Simulation summary

Within r2SCAN+rVV10, the 121Sb Mössbauer spectrum of BiSb<sub>3</sub>S<sub>6</sub> (No. 11) is found to have a mean isomer shift against InSb of -5.95 mm/s.

Within r2SCAN+rVV10, the 121Sb Mössbauer spectrum of RhCuSb<sub>6</sub> (No. 12) is found to have a mean isomer shift against InSb of -1.33 mm/s.

The 121Sb Mössbauer spectrum of LiSb3O4I2 (Amm2) was studied in r²SCAN, where its mean isomer shift against InSb equals -7.04 mm/s.

The 121Sb Mössbauer spectrum of Na<sub>2</sub>Al<sub>2</sub>Sb<sub>3</sub> (No. 14) was studied in r2SCAN+rVV10, where its mean isomer shift against InSb equals 0.47 mm/s.